compound, case, functional, remark, XPS chemical shift of Ti 2p3/2 from the substrate component [eV]
bare C54-TiSi2(001), "surface Ti atom (bonded to 8 Si, and to C of the adsorbate; level with the adsorbate-free surface's top heavy atom) beside intact adsorbed W(CO)6, coverage 0.64 per nm²", RPBE ΔSCF on r2SCAN+rVV10 geometries, "its lab check passed, but had no case like this; the thin slab distorts; the surface is metastable, as it has a lower form; at best metastable, as a reacted form is lower", 0.47
bare (100) face of TiN, "surface Ti atom (bonded to 5 N, and to I of the adsorbate; level with the adsorbate-free surface's top heavy atom; one of 2 alike) beside intact adsorbed SiH2I2, adsorbate coverage of 0.86 per nm²", PBEsol ΔSCF on r2SCAN+rVV10 geometries, "its lab check passed, but had no case like this; partly dissociated, with a bond stretched by over 18%", 0.20